Ta₂VRh (space group P4₂/mmc, tetragonal)
functional: PBEsol
mean density of states in a window of roughly ±0.4 eV centred on EF: 0.879 states/eV per atom